When rhombohedral Sn2CuPdNi4 (space group R-3m, #166) is calculated with r2SCAN (remark: doubtful: it includes the strain energy of another functional's geometry), the E_form is -0.16 eV atom⁻¹. We ran TPSS on monoclinic Ta2ScYO8 (space group P2, #3) (remark: doubtful: it includes the strain energy of another functional's geometry) and found that its E_form is -3.24 eV atom⁻¹. When tetragonal In2Pt (space group I4/mcm, #140) is calculated with PBE, the E_form is -0.39 eV atom⁻¹. We ran MACE-MPA-0 (machine-learned potential) on monoclinic Ga3InSc2N6 (space group Cm, #8) and found that its E_form is -0.61 eV atom⁻¹. We ran PBEsol on rhombohedral InBP2 (space group R3m, #160) and found that its E_form is 0.15 eV atom⁻¹. We ran vdW-DF-cx on tetragonal Si3CGe2 (space group I-4m2, #119) and found that its E_form is 0.29 eV atom⁻¹. We ran revPBE on cubic CaSiO3 perovskite (space group Pm-3m) and found that its E_form is -2.66 eV atom⁻¹. Experimentally, CaSiO3 (phase not stated) has a formation enthalpy of -378.6 kcal/mol (298 K). We ran SCAN on tetragonal Ba2SbTaO6 (space group P4/mmm, #123) (remark: doubtful: it includes the strain energy of another functional's geometry) and found that its E_form is -2.71 eV atom⁻¹.